## SiTi in Pnma, Pd-on-Ti substitution (PdTi)
r2SCAN meta-GGA results
remark: not checked against measurements
dissolution energy of Pd with elemental bulk Pd and Ti as reference states: 2.00 eV

## extra antimony atom in phosphosilicate glass with a 1:8 P-to-Si ratio, defect charge +3, E_F at mid-gap, mean over cells (lowest-energy site in each)
HSE06 on r2SCAN geometries results
remark: not checked against measurements; the glass is a bond-switching model
insertion energy relative to an isolated Sb atom: 2.94 eV